First-principles data

Calculations on the (010) face of orthorhombic Ti3Mo2Pt in #65 (film thickness 19.9 Å) with MS-PBEl yield a density of states N(E) averaged over approximately EF ± 0.2 eV of 0.975 states/eV per atom. With DFT (r2SCAN), we obtain for the (110) face of tetragonal TiNbMoAl in #99 (film thickness 6.9 Å) a density of states N(E) averaged over approximately EF ± 0.2 eV of 0.863 states/eV per atom. Calculations on tetragonal MgY4Te5 in #87 with r²SCAN+SOC yield a density of states N(E) averaged over approximately EF ± 0.2 eV of 0.561 states/eV per atom. Calculations on the (11-20) face of rhombohedral PdAu2 in #166 (film thickness 7.1 Å) with DFT-PBEsol (remark: doubtful) yield a density of states N(E) averaged over approximately EF ± 0.2 eV of 0.576 states/eV per atom. Calculations on the (11-20) face of trigonal NiAuSnBi in #156 (film thickness 6.3 Å) with DFT-PBEsol yield a density of states N(E) averaged over approximately EF ± 0.2 eV of 0.697 states/eV per atom. With DFT (r2SCAN), we obtain for the (001) surface of NbGa in I41/amd (19.7 Å film) a density of states N(E) averaged over approximately EF ± 0.2 eV of 0.528 states/eV per atom. With DFT (r2SCAN), we obtain for a (10-11)-oriented film of Fe3Ga2 (thickness ~8 Å, Ru replacing the outermost Fe atoms) a density of states N(E) averaged over approximately EF ± 0.2 eV of 0.615 states/eV per atom, a spin polarization near EF of -30.28 % and a largest local magnetic moment (spin contribution) of 2.690 μB. With DFT (r2SCAN), we obtain for a (11-20)-oriented film of PdSnSe2 (around 8 Å in thickness, indices relative to the ordered structure's axes, outermost Sn exchanged for Fe) a density of states N(E) averaged over approximately EF ± 0.2 eV of 0.446 states/eV per atom, a spin polarization near EF of 25.34 % and a largest local magnetic moment (spin contribution) of 3.129 μB. With DFT (r2SCAN), we obtain for the (110) face of tetragonal FeZn2 in #139 (film thickness 9.1 Å) a density of states N(E) averaged over approximately EF ± 0.2 eV of 0.494 states/eV per atom and a largest local magnetic moment (spin contribution) of 2.937 μB. Calculations on orthorhombic TiCoAl4 in #38 with HSE12 yield a density of states N(E) averaged over approximately EF ± 0.2 eV of 0.368 states/eV per atom. With DFT-PBEsol, we obtain for the (100) face of tetragonal MnAuZn2 in #119 (film thickness 6.0 Å) a density of states N(E) averaged over approximately EF ± 0.2 eV of 0.562 states/eV per atom and a largest local magnetic moment (spin contribution) of 3.854 μB. Calculations on the (001) face of monoclinic AlBiS2 in #13 (film thickness 11.8 Å) with r²SCAN+SOC yield a density of states N(E) averaged over approximately EF ± 0.2 eV of 0.195 states/eV per atom. Calculations on the (001) face of monoclinic La3Pt2Cu4 in #12 (film thickness 8.0 Å) with hybrid DFT (HSE06) yield a density of states N(E) averaged over approximately EF ± 0.2 eV of 0.432 states/eV per atom. Calculations on a (11-20)-oriented film of TiMoC (thickness ≈ 8 Å) with DFT (r2SCAN) yield a density of states N(E) averaged over approximately EF ± 0.2 eV of 0.739 states/eV per atom. With DFT (r2SCAN), we obtain for the (110) surface of Zr3FeN in Cmcm (12.5 Å film) a density of states N(E) averaged over approximately EF ± 0.2 eV of 0.689 states/eV per atom. With DFT (LDA), we obtain for tetragonal NiAl4 in #139 a density of states N(E) averaged over approximately EF ± 0.2 eV of 0.319 states/eV per atom. Calculations on tetragonal ErAgTe2 in #113 with PBEsol+D3(BJ)+U+SOC yield a density of states N(E) averaged over approximately EF ± 0.2 eV of 0.312 states/eV per atom, a largest local magnetic moment (spin contribution) of 2.801 μB and a maximum on-site orbital magnetic moment (absolute value) of 3.256 μB. With hybrid DFT (HSE06), we obtain for the (0001) face of hexagonal BaMo3Te3 in #176 (film thickness 11.4 Å) a density of states N(E) averaged over approximately EF ± 0.2 eV of 0.411 states/eV per atom. Calculations on the (001) face of tetragonal PtCu2 in #141 (film thickness 5.6 Å) with hybrid DFT (HSE06) yield a density of states N(E) averaged over approximately EF ± 0.2 eV of 0.295 states/eV per atom. With HISS+SOC, we obtain for a 2D slab of monoclinic WReS3Se in #8 (2L) a density of states N(E) averaged over approximately EF ± 0.2 eV of 0.325 states/eV per atom. With r²SCAN+SOC, we obtain for the (010) surface of PdAu2Sn4 in C2/m (6.3 Å film) a density of states N(E) averaged over approximately EF ± 0.2 eV of 0.418 states/eV per atom. With hybrid DFT (HSE06), we obtain for the (111) face of cubic YbPb3 in #221 (film thickness 8.3 Å) (remark: doubtful) a density of states N(E) averaged over approximately EF ± 0.2 eV of 0.587 states/eV per atom. With hybrid DFT (HSE06), we obtain for the (10-11) surface of Rh2ZnSn4 in R-3m (7.4 Å film) a density of states N(E) averaged over approximately EF ± 0.2 eV of 0.401 states/eV per atom. Calculations on the (001) face of monoclinic TiWO3 in #12 (film thickness 13.3 Å) with DFT-PBEsol yield a density of states N(E) averaged over approximately EF ± 0.2 eV of 0.562 states/eV per atom.